Computed values

CuCsI3 in P6_3/mmc, on the lattice of CsMnI3 / hybrid DFT (HSE06) / net magnetic moment μ 0.00 μ_B/atom
VTi2NbSi4 in Pmm2 / LAK (remark: doubtful: the k-mesh, or the interpolation on it, may be too coarse) / density of states N(E) averaged over approximately E_F ± 0.2 eV 0.503 states/eV per atom
Ni3SO6 in R3, +1.5% biaxial strain in the (0001) plane / DFT (PBE) (remark: not the ground state) / maximum local spin moment 1.579 Bohr magnetons / E_strained − E_unstrained 4.748 meV per atom / mean in-plane normal stress in the tension-positive convention 5.179 GPa
In6MoTa in P4/mmm / DFT (PBE) / average volume per atom 21.0 Å³ per atom
InAl2BSb4 in P3m1 / PET-OMAD-S (machine-learned potential) / average volume per atom 27.4 Å³ per atom
MnCdTe2 in Cm, +0.75% uniaxial strain along [010] / PW91 / net magnetic moment μ 0.00 μ_B/atom
BiFe in Cmcm / DFT (PBE) (remark: not the ground state) / average volume per atom 20.7 Å³ per atom
Al8Cu3Pt2Co3 in Pmm2 / DFT-LDA (remark: doubtful: the smearing may have much effect on the result) / net magnetic moment μ 0.02 μ_B/atom
Ti3PdSi4 in Pmmm, at 16 GPa / RPBE / calculated band gap 0.00 eV
ordered BiTe0.5Se0.5 in P3m1, +2.25% biaxial strain in the (0001) plane, other dimensions held / MACE-MPA-0+D3(BJ) (machine-learned potential) / E_strained − E_unstrained 9.459 meV per atom / mean in-plane normal stress in the tension-positive convention 2.009 GPa
wurtzite GaSb, -1.2% uniaxial strain along [11-20] / DFT (PBEsol) / lowest zone-centre optic mode frequency (negative when imaginary) 36.65 cm^-1
Hf2SiN4 in Cc / DFT (PBEsol) / average of the 4 shortest interatomic distances from the Hf site 2.119 Å
Zn2MgO3 in Cmc2_1, +3% biaxial strain in the (001) plane, other dimensions held / DFT (PBEsol) (remark: doubtful: the differences between the cells may be largely numerical noise or rounding) / harmonic mean of the directional hole effective masses 0.712 m₀
ordered Hf0.25Zr0.75N in P-6m2 / DFT (PBE) / average volume per atom 12.0 Å³ per atom
SnCdO3 in C2/m, -1% biaxial strain in the (001) plane / DFT-LDA / average volume per atom 13.4 Å³ per atom
zinc-blende GaN, at 4 GPa / DFT (PBEsol) / low-frequency dielectric constant 10.2 [expt.: GaN (zincblende, F-43m) at ambient pressure: static permittivity = 9.3]